Calculated properties

| Compound | Symmetry | Functional | Result | observed |
|---|---|---|---|---|
| In2AlN3 | Cmc2_1, orthorhombic | DFT-r2SCAN | calculated density 6.08 g/cm3; ΔE vs. competing phases 12 meV/atom; E_coh 4.39 eV/atom | - |
| VWB2 | Amm2, orthorhombic | DFT-r2SCAN | calculated density 11.02 g/cm3; ΔE vs. competing phases -14 meV/atom; E_coh 6.95 eV/atom; N(EF) 0.42 per eV per atom | - |
| MgHgSi2P4 | I-4, tetragonal | r2SCAN+rVV10 | calculated density 4.05 g/cm3; ΔE vs. competing phases -2 meV/atom; E_coh 3.63 eV/atom | - |
| rubidium tungstate | C2/m, monoclinic | r2SCAN+rVV10 | calculated density 4.99 g/cm3; ΔE vs. competing phases -100 meV/atom; E_coh 5.43 eV/atom | - |
| Sb3Se2 | R-3m, rhombohedral | r2SCAN+rVV10 | calculated density 6.27 g/cm3; ΔE vs. competing phases 68 meV/atom; E_coh 2.88 eV/atom; N(EF) 0.58 per eV per atom | - |
| BaBi2Nb2O9 | Fmm2 | DFT-HSE06 | calculated density 7.26 g/cm3; ΔE vs. competing phases 2 meV/atom | - |
| Sc2Ti2O7 | C2/m, monoclinic | r2SCAN+rVV10 | calculated density 3.46 g/cm3; ΔE vs. competing phases 25 meV/atom; E_coh 7.07 eV/atom | - |
| Ca5As4P4 | C2/m, monoclinic | r2SCAN+rVV10 | calculated density 3.38 g/cm3; ΔE vs. competing phases -4 meV/atom; E_coh 3.94 eV/atom | - |
| pyrite-type MgTe2 | Pa-3 | r2SCAN+rVV10 | calculated density 5.31 g/cm3; ΔE vs. competing phases -27 meV/atom; E_coh 2.97 eV/atom | - |
| CaSi7N10 | Pc | r2SCAN+rVV10 | calculated density 2.96 g/cm3; ΔE vs. competing phases 60 meV/atom; E_coh 5.99 eV/atom | - |
| yuanjiangite (AuSn) | - | rev-vdW-DF2 | calculated density 11.20 g/cm3; ΔE vs. competing phases -35 meV/atom; N(EF) 0.34 per eV per atom | density 11.6 g/cm³ (NiAs type) |
| ZrTa2N4 | Cmcm | DFT-r2SCAN | calculated density 10.80 g/cm3; E_coh 7.27 eV/atom; N(EF) 0.43 per eV per atom | - |
| Ti3Sn2O10 | Cmm2, orthorhombic | r2SCAN+rVV10 | calculated density 5.44 g/cm3; ΔE vs. competing phases 32 meV/atom; E_coh 6.12 eV/atom | - |
| Sc5Se5S | C2/m, monoclinic | DFT-r2SCAN | calculated density 4.61 g/cm3; ΔE vs. competing phases 16 meV/atom; E_coh 5.22 eV/atom; N(EF) 0.36 per eV per atom | - |
| Ca2Rh3Bi5 | Ibam | r2SCAN+rVV10 | calculated density 9.62 g/cm3; ΔE vs. competing phases 114 meV/atom; E_coh 3.84 eV/atom; N(EF) 0.45 per eV per atom | - |
| Ga4SnSb2Se | I-42m, tetragonal | r2SCAN+rVV10 | calculated density 5.44 g/cm3; ΔE vs. competing phases 47 meV/atom; E_coh 3.21 eV/atom | - |
| In6MoO12 | R-3 | r2SCAN+rVV10 | calculated density 7.00 g/cm3; ΔE vs. competing phases 11 meV/atom; E_coh 4.86 eV/atom | - |
| ScTa3N4 | Pm-3m, cubic | DFT-r2SCAN | calculated density 12.54 g/cm3; ΔE vs. competing phases 284 meV/atom; E_coh 7.21 eV/atom; N(EF) 0.38 per eV per atom | - |
| Sc2GeSe | Cmcm | DFT-r2SCAN | calculated density 5.08 g/cm3; ΔE vs. competing phases 39 meV/atom; E_coh 5.00 eV/atom; N(EF) 0.40 per eV per atom | - |
| rock-salt lithium hydride | - | DFT-r2SCAN | calculated density 0.82 g/cm3; ΔE vs. competing phases -126 meV/atom; E_coh 2.42 eV/atom | density 0.775 g/cm³ (fcc), cohesive energy 467.56 kJ/mol (298 K) |
| DyPtSi | Pnma | DFT-r2SCAN | calculated density 11.54 g/cm3; ΔE vs. competing phases 9 meV/atom; N(EF) 0.41 per eV per atom | - |
| Tl2SiSe3 | P-1 | DFT-r2SCAN | calculated density 6.21 g/cm3; ΔE vs. competing phases -8 meV/atom; E_coh 3.31 eV/atom | density 6.49 g/cm³ (triclinic, X-ray density) |
| BaHgO2 | R-3m | DFT-r2SCAN | calculated density 6.44 g/cm3; ΔE vs. competing phases -171 meV/atom; E_coh 3.82 eV/atom | - |
| LaTaON2 | Fmmm | DFT-r2SCAN | calculated density 9.20 g/cm3; ΔE vs. competing phases 49 meV/atom; E_coh 7.04 eV/atom | - |
| zirconium monotelluride | P-6m2, hexagonal | r2SCAN+rVV10 | calculated density 7.57 g/cm3; ΔE vs. competing phases -52 meV/atom; E_coh 5.32 eV/atom; N(EF) 0.12 per eV per atom | - |
| Dy4AlS2 | Cmcm, orthorhombic | DFT-r2SCAN | calculated density 7.27 g/cm3; ΔE vs. competing phases 10 meV/atom; N(EF) 0.61 per eV per atom | - |
| Ba3CdGa | Cmcm | r2SCAN+rVV10 | calculated density 4.89 g/cm3; ΔE vs. competing phases 27 meV/atom; E_coh 2.53 eV/atom; N(EF) 0.63 per eV per atom | - |
| MoI3 | P63/mcm | r2SCAN+U+rVV10 | calculated density 5.27 g/cm3; ΔE vs. competing phases 26 meV/atom | - |
| Ti3InC4 | Pm-3m, cubic | DFT-r2SCAN | calculated density 5.77 g/cm3; ΔE vs. competing phases 576 meV/atom; E_coh 6.02 eV/atom; N(EF) 0.24 per eV per atom | - |
| Li2MnCrO4 | C2/c, monoclinic | DFT-r2SCAN | calculated density 4.32 g/cm3; ΔE vs. competing phases 20 meV/atom; E_coh 4.95 eV/atom | - |
| orthorhombic triiron boride | Pnma, orthorhombic | DFT-r2SCAN | calculated density 7.47 g/cm3; ΔE vs. competing phases 21 meV/atom; E_coh 5.20 eV/atom; N(EF) 0.42 per eV per atom | Fe3B (phase not stated): density 7.383 g/cm³ (X-ray) |
| Sc2AlB2 | P-6m2 | DFT-r2SCAN | calculated density 3.21 g/cm3; ΔE vs. competing phases 108 meV/atom; E_coh 5.42 eV/atom; N(EF) 0.68 per eV per atom | - |